Calculated properties

DD-PBE0 gives N occupying the oxygen site in amorphous 3:1:2 In-Ga-Zn oxide (fourfold-coordinated O site, originally 1.88 Å from Ga, 1.98 Å from Zn, 2.11 and 2.27 Å from two In) (remark: a learned potential made the glass; not checked against measurements, and a related check on crystals missed; a single hole may be bound too weakly; one site in one model; may include the glass's own relaxation; a lower form of another sort isn't counted) a charge-state transition level (1+/0) under the CBM of 0.74 eV, a charge-state transition level (0/1-) under the CBM of 1.75 eV, a charge-state transition level (1+/0) referenced to the VBM of 2.19 eV and a charge-state transition level (0/1-) referenced to the VBM of 1.19 eV.
HSE06 on r²SCAN geometries predicts that an In atom (bonded to 6 O at 2.08 to 2.42 Å) in amorphous In-Ga mixed oxide with a molar In-to-Ga ratio of 2:1 (quenched structure 1, no defects) (remark: such values missed their lab check, which had only other elements; a learned potential made the glass) has a ¹¹⁵In quadrupolar coupling constant C_Q of 354 MHz.
a collision-limit estimate on r²SCAN-D4//PBE0-D3(BJ) gives the gas-phase reaction GeH3(OiPr) → GeH2(OiPr) + H (remark: not checked against measurements) a log₁₀ of the upper-bound high-pressure-limit rate coefficient in s⁻¹ at 200 °C of -19.7, a log₁₀ of the upper-bound high-pressure-limit rate coefficient in s⁻¹ at 300 °C of -13.3 and a log₁₀ of the upper-bound high-pressure-limit rate coefficient in s⁻¹ at 400 °C of -8.8.
PBEsol on rescaled r²SCAN geometries predicts that an unsupported 1.82-nm-thick nanosheet with (110) faces, made of cubic NiAl (Pm-3m, No. 221) (9 atomic layers thick, top surface covered by an ordered nitrogen overlayer at 8.6 atoms nm⁻², T = 300 K, current ∥ [001]) (remark: not checked against measurements) has a ballistic conductance divided by width (Gb/W) of 18.0 G₀/nm, a Sharvin conductance per unit area of 0.764 ×10¹⁵ S/m², a per-area ballistic conductance ratio (G/A)/(G/A)_bulk of 0.768, a ratio of electrical conductivity to that of the bulk for a common constant relaxation time of 0.560 and a G_bal/G_bal,clean along the same crystal direction of 0.762.
PBEsol ΔSCF on r²SCAN+rVV10 geometries predicts that a Cl atom (in ClSi; bonded to Si) of reacted SiCl4 (split into ClSi (on Mo) and 3 × Cl (on Mo)) on adsorbate-free Mo (110) facet (adsorbed at an areal density of 0.89/nm²) (remark: its lab check passed, but had no case like this; other products may be lower) has a Cl 2p3/2 core-level binding energy relative to EF (calibrated against one experimental peak) of 198.88 eV.
HSE06 on r²SCAN geometries predicts that an O atom (bonded to 1 In, 1 Ga and 2 Zn; 3.39 Å from the defect) at an O vacancy holding two H (charge 0; as two H on metals; the missing O was bonded to 1 Ga and 2 Zn; nearest metals Ga at 1.8 Å, Zn at 2.0 Å, Zn at 2.8 Å, In at 2.9 Å and Ga at 3.7 Å) in low-density non-crystalline InGaZnO4 (mass density 4.75 g/cm³) (remark: such values missed their lab check; a learned potential made the glass) has a nuclear quadrupole coupling constant C_Q of ¹⁷O of 2.93 MHz.
rev-vdW-DF2//r²SCAN+rVV10 predicts that gaseous GaF2(C2H5) (remark: only r2SCAN+rVV10 has a lab check's verdict) has a ΔE_dimerization per dimer (negative if bound) of -1.57 eV.
r²SCAN with semicore states gives an O atom (bonded to 2 In and 1 Ga at 1.86 to 2.19 Å) in amorphous In-Ga oxide (In:Ga = 1:2) (defect-free, quenched sample 1) (remark: such values missed their lab check; a learned potential made the glass) a nuclear quadrupole coupling constant C_Q of ¹⁷O of 4.17 MHz.
RPBE-D3//r²SCAN+rVV10 predicts that pyrrole adsorbed on amorphous Si3N4 with 4.3 NH2 and 4.3 NH per nm² (molecular adsorption, coverage 0.86 nm⁻²) (remark: not checked against measurements; one small patch, and a learned potential made the glass; the surface is metastable, as it has a lower form) has an adsorption energy, negative when adsorption is favourable of -0.82 eV.
CCSD(T)//ωB97X-D3(BJ) gives the gas-phase EI fragmentation RuOF + e⁻ → [RuO]⁺ + F + 2e⁻ (remark: not checked against measurements; some of this molecule's thresholds have a large triples correction; a ground state's spin is unsure; spin-contaminated) an Eth (thermochemical, 0 K) of 13.37 eV.
r²SCAN+rVV10//rev-vdW-DF2 gives the reaction Al(iPr-amd)(CH3)2* → Al(iPr-amd)(CH3)* + CH3* on Al/Co-terminated CoAl(110) (iPr-amd: N,N'-diisopropylacetamidinate) (remark: this method puts whole depositions too far uphill; the slab's lower magnetic state isn't used) a reaction energy relative to isolated adsorbed species, without coadsorbate interactions of -0.93 eV.
ωB97X-D3(BJ) gives gaseous InMe3(OMe2)⁺ (doublet, cation of: (dimethyl ether)trimethylindium) a stockholder (Hirshfeld) charge on In of 0.66 e, a least positive Hirshfeld (stockholder) charge on one coordinated methyl group of -0.07 e, a most positive Hirshfeld partial charge among the CH3 ligands of 0.19 e, a Hirshfeld charge on the dimethyl ether ligand of 0.29 e, a Hirshfeld Nα − Nβ for the In atom of 0.12 and a lowest Hirshfeld ligand spin population ρs(CH3) of 0.04.
r²SCAN-D4//PBE0-D3(BJ) predicts that the gas-phase reaction [BMe2(OH)]2 → 2 BMe2(OH) (remark: not checked against measurements; the dimer is a loose pair) has a Δ_dissH(298 K) of 20.7 kJ mol⁻¹.
transition-state theory with Eckart tunneling on PBE0-D3(BJ)//ωB97X-D3(BJ) predicts that the gas-phase reaction C6H5NH2 + SiF(OSiH3)3 → HF + Si(OSiH3)3(NHC6H5) (second reactant: a molecular model of a fluoride; surface modeled: silica) (remark: not checked against measurements) has a decadic logarithm of the reaction rate constant in cm³ per molecule per second at 100 °C in the high-pressure limit of -30.7, a decadic logarithm of the reaction rate constant in cm³ per molecule per second at 200 °C in the high-pressure limit of -27.9, a decadic logarithm of the reaction rate constant in cm³ per molecule per second at 300 °C in the high-pressure limit of -26.0 and a decadic logarithm of the reaction rate constant in cm³ per molecule per second at 400 °C in the high-pressure limit of -24.6.
ωB97M-V//r²SCAN+rVV10 gives tricarbonyl(cycloheptatriene)molybdenum adsorbed on a full inhibitor layer of acetylacetone (enol) (bound by Hacac + OH* → C5H7O2* + H2O; 3.6 per nm²), less one molecule per cell, on amorphous Al2O3 with 7.2 OH per nm² (1.11 nm² cell) (remark: not checked against measurements; one patch of a glass that a learned potential made; the slab has a lower form) an adsorption energy of the intact molecule, negative when bound of -0.80 eV.
HSE06 gives C incorporated on the B sublattice (C_{B}) in zinc-blende BN (charge 0, spin 1/2, about C3v symmetry, nucleus: C with 3 N at 1.46 Å, part of the defect and with the most spin) (remark: this charge is never the stable one) an A_iso(¹³C) of 207 MHz, an axial component b of the carbon-13 hyperfine tensor (A∥ = a + 2b) of 71.4 MHz, a ∫(ρ↑ − ρ↓) dV over the atom's Voronoi cell of 0.553 electrons, a s contribution to the site's PAW-sphere spin magnetisation of 0.040 electrons and a p-projected spin magnetization within the atom's PAW sphere of 0.373 electrons.